Crystal  Symmetry  Theory  Remark  Magnetic moment [Bohr magnetons per atom]
Cs2Rh2AuBi2  I4/mmm  r²SCAN  -  0.0
monoclinic Al3NbV2O12  C2/m  r²SCAN  -  0.0
rhombohedral Lu2(BO3)F3  R32  r²SCAN  -  0.0
Sr2PtZnGe2  Pmmn  r2SCAN+rVV10  -  0.1
trigonal Ba2As  P-3m1  r²SCAN  -  0.0
Sr2TlN  Cmcm  rev-vdW-DF2  -  0.0
rhombohedral ZrTi6Nb  R3m  r²SCAN  -  0.0
trigonal Sr3Mg2Cu2P4  P-3m1  PBE  -  0.0
hexagonal LiLuHg6  P-6m2  r²SCAN  -  0.0
K2Pb7  P-3m1  r²SCAN  -  0.0
orthorhombic Cs3Pt2Ge2I  Cmcm  r2SCAN+rVV10  -  0.0
YNi2Bi2  P-3m1  r²SCAN  -  0.0
cubic LiLu2In  Fm-3m  r²SCAN  -  0.0
hexagonal RaZn2  P6/mmm  r²SCAN  -  0.0
tetragonal Li4Au2InSn  P-4m2  r²SCAN  -  0.0
monoclinic MgSnGeO5  C2/c  HSE06  -  0.0
hexagonal CuSeCN  P6_3mc  r²SCAN  -  0.0
trirutile Li2TiF6  -  r²SCAN  -  0.0
monoclinic KNbOBr4  C2  r2SCAN+rVV10  -  0.0
orthorhombic BaAg2GeS4  I222  r2SCAN+rVV10  -  0.0
orthorhombic NdPtAsO  Pmmn  r2SCAN+rVV10  4f moments left out  0.0
orthorhombic GaSbO4  Cmmm  r2SCAN+rVV10  -  0.0
cubic La3Sb  Pm-3n  r2SCAN+rVV10  -  0.0
IrO2  P-3m1  PBEsol  -  0.0
monoclinic Na2Zn3SnAs4  Cm  r²SCAN  -  0.0
cubic V6GaSi  Pm-3  r²SCAN  -  0.3
tetragonal SrBe2Si2  I4/mmm  PBEsol  -  0.0
rhombohedral Ba3Ca2Au2Te2  R-3m  r2SCAN+rVV10  -  0.0
trigonal Sr2PtGaGe2  P3m1  r2SCAN+rVV10  -  0.0
cubic K2LiCoF6  Fm-3m  r2SCAN+rVV10  -  0.0
monoclinic NaSbSe2  Pc  r2SCAN+rVV10  -  0.0
YRu3Si2  P6/mmm  r²SCAN  the magnetic order is undecided  0.2